crystal & space group & case & functional & remark & result & observed \\
\hline
Cu1 Te1 Y2 & No. 63 & - & PET-OMat-S (machine-learned potential) & - & bulk modulus K 62 GPa & - \\
Co1 Ge1 Mn1 & No. 194 & tungsten incorporated on the germanium sublattice, 1-in-12 replacement & r²SCAN & doubtful: it includes the strain energy of another functional's geometry & energy of substitution 2.5 eV & - \\
(100) Hg1 Te2 Zn1 surface & No. 31 & 8.9 Å thick film & PBEsol & - & conduction band minimum below the vacuum level 3.9 eV & - \\
Cu2 Hf5 Pt2 Zr3 & No. 8 & - & MACE-MPA-0 (machine-learned potential) & - & formation energy -0.5 eV atom⁻¹ & - \\
(101) Al1 W1 surface & No. 129 & 11.3 Å thick film & HSE06 & doubtful: it includes the strain energy of another functional's geometry & surface energy 3.0 J/m^2 & - \\
ScHf4In5 & P4/mmm & neutral Sc vacancy, 40-atom cell, from the pure elements & PBEsol & - & defect formation energy 1.3 eV & - \\
(001) Mn1 Ta2 surface & No. 139 & 14.5 Å thick film & r2SCAN+rVV10 & - & workfunction 4.5 eV & - \\
Ge4 S1 Se1 Sn4 Te6 & No. 8 & - & LDA & doubtful: it includes the strain energy of another functional's geometry & excess enthalpy over a mechanical mixture of Pm Sn2Ge2STe3 and Pm Sn2Ge2SeTe3 -0.022 meV/atom & - \\
Hf4 Pd1 Sb1 Ti2 & No. 6 & - & LDA & - & density of states within about 0.4 eV of the Fermi energy 0.962 states/eV per atom; excess enthalpy over a mechanical mixture of Pm-3 Ti6PdSb and Pm-3 Hf6PdSb 17.16 meV/atom & - \\
(11-20) Cd3 S2 Te3 Zn2 surface & No. 160 & 4.3 Å thick film & PET-MAD-S 1.6+D3(BJ) (machine-learned potential) & - & surface energy 0.3 J/m^2 & - \\
majindeite (Mg2Mo3O8) & - & strontium incorporated on the molybdenum sublattice, 1-in-6 replacement & PBEsol & doubtful: the cells may differ in a second way, such as a distortion that only some of them made, so their differences needn't come from the stated change & density of states within about 0.4 eV of the Fermi energy 0.151 states/eV per atom & - \\
Ge1 Mn2 & No. 194 & silver incorporated on the manganese sublattice (11-fold site), with 4.17% silver & PBEsol & - & density of states within about 0.4 eV of the Fermi energy 0.909 states/eV per atom; spin polarisation in the vicinity of the Fermi level -11.84 %; total spin magnetic moment of the cell 46.51 μ_B; max. atomic spin moment m_s 2.229 μ_B & - \\
(010) Ag2 In1 Mg8 surface & No. 44 & 14.2 Å thick film & PBEsol & doubtful & density of states within about 0.2 eV of the Fermi energy 0.451 states/eV per atom & - \\
(11-20) C4 Si1 Ti1 W2 surface & No. 156 & 8.0 Å thick film & optPBE-vdW & doubtful: it includes the strain energy of another functional's geometry & surface energy 2.0 J/m^2 & - \\
KTl & Cmce & - & r2SCAN+D3(BJ) & - & calculated largest spacing between adjacent energy levels near the Fermi level 0.253 eV; calculated energy of the lowest unoccupied state relative to the highest occupied state 0.253 eV & - \\
Fr2PdBr6 & Fm-3m & Cu substituting for Pd, 1 in 4 & r²SCAN & - & lattice parameter a 10.90 Å; mean dopant–neighbour distance over the 6 closest atoms 2.501 Å; relative change in mean atomic volume -1.104 % & - \\
(010) Cd4 Te5 Zn1 surface & No. 8 & 4.5 Å thick film & PBEsol & - & conduction band minimum below the vacuum level 3.3 eV & - \\
(110) Rh1 Sn1 Zn1 surface & No. 216 & 6.4 Å thick film & r²SCAN & - & workfunction 4.5 eV & - \\
(10-11) Ca6 O1 Sn2 surface & No. 164 & 12.3 Å thick film & r²SCAN & - & surface energy 0.8 J/m^2 & - \\
Sc2InS4 & I41/amd & O substituting for S, 1 in 16 & WC & - & density of states within about 0.4 eV of the Fermi energy 0.303 states/eV per atom & - \\
pyrite-type PbO2 & Pa-3 & - & HISS & - & calculated largest spacing between adjacent energy levels near the Fermi level 0.847 eV; calculated energy of the lowest unoccupied state relative to the highest occupied state 0.847 eV & PbO2 (β, P42/mnm): optical gap = 1.7 eV \\
Ge2 S3 Sb4 Te5 & No. 8 & neutral tellurium vacancy defect (site 4 of 5), 42-site supercell, all Δμ = 0 relative to the elemental phases & SCAN+rVV10 & doubtful: it includes the strain energy of another functional's geometry & defect formation energy 1.4 eV & - \\
Ba3 Mn2 O9 W1 & No. 164 & - & r²SCAN & - & lattice parameter a 5.689 Å; unit cell dimension c 7.000 Å & - \\
(010) Cd1 S2 Zn1 surface & No. 33 & 11.9 Å thick film & r²SCAN & - & ionization energy 6.4 eV & - \\
Ag5 Sn2 & No. 2 & zinc incorporated on the silver sublattice (next to 8 Ag and 4 Sn), 1-in-20 replacement & r²SCAN & - & density of states within about 0.4 eV of the Fermi energy 0.289 states/eV per atom & - \\
C3 Mo1 Ti2 W1 & No. 1 & hafnium incorporated on the titanium sublattice (site 2 of 2), 1-in-8 replacement & PET-OMat-S (machine-learned potential) & - & energy of substitution 0.1 eV & - \\
Ga1 P1 Sb1 Sr2 & No. 11 & - & PBEsol & - & density of states within about 0.2 eV of the Fermi energy 0.366 states/eV per atom & - \\
C3 Cr2 Ta2 & No. 2 & neutral native chromium interstitial, 35-site supercell, all Δμ = 0 relative to the elemental phases & r2SCAN-L & doubtful: it includes the strain energy of another functional's geometry & defect formation energy 4.3 eV & - \\
(100) Cd4 Fe1 O1 Se4 surface & No. 82 & 13.6 Å thick film & r²SCAN & - & calculated band gap E_g 0.0 eV & - \\
(11-20) Cr1 Ru3 surface & No. 187 & 4.0 Å thick film & PBEsol & - & surface energy 3.3 J/m^2 & - \\
Sc2Au3Ag & P4mm & (110) surface, 12.4 Å film & r2SCAN+SOC & - & workfunction 4.2 eV & - \\
Mo3 Rh5 & No. 38 & neutral molybdenum vacancy defect (site 2 of 3), periodic cell with 32 atoms & r²SCAN & - & density of states within about 0.4 eV of the Fermi energy 0.763 states/eV per atom & - \\